First-principles data

Crystal	System	Functional	Remark	Result
bare CoSi2(111), ending in a Si-Co-Si trilayer	surface Co atom (bonded to 7 Si, and to Cl of the adsorbate; 0.5 Å below the adsorbate-free surface's top heavy atom) beside reacted GeCl4 (split into Cl3Ge (on Co and Si) and Cl (on Co and Si)), coverage 0.91 per nm²	PBEsol ΔSCF on r2SCAN+rVV10 geometries	its lab check passed, but had no case like this; other products may be lower	XPS chemical shift of Co 2p3/2 from the substrate component -0.22 eV
isolated neutral He–Y diatomic system	lowest electronic state found, spin-unrestricted	scalar-relativistic r2SCAN	-	net number of unpaired spins at a separation of 0.07 Å 5; net number of unpaired spins at a separation of 0.1 Å 5; net number of unpaired spins at a separation of 0.125 Å 5; net number of unpaired spins at a separation of 0.15 Å 3; net number of unpaired spins at a separation of 0.2 Å 5; net number of unpaired spins at a separation of 0.25 Å 5